{"formula": "Co₃NiSi₈", "sg": "C2/m, monoclinic", "case": "uniaxial strain ε = +1% along [010]", "xc": "DFT (LDA)", "computed band-gap energy [eV]": 0.00}
{"formula": "paraelectric LiNbO3", "sg": "R-3c", "xc": "HSE06@PBE", "computed band-gap energy [eV]": 4.55, "experiment": "LiNbO3 (R3c): optical gap = 3.72 eV (single crystal, undoped)"}
{"formula": "Ba₂LaNbO₆", "sg": "C2/m, monoclinic", "xc": "hybrid DFT (HSE06)", "computed band-gap energy [eV]": 4.63}
{"formula": "Br₂Cs₃O₂Rb₃", "sg": "Fmmm, orthorhombic", "xc": "HSE06@PBE", "computed band-gap energy [eV]": 1.67}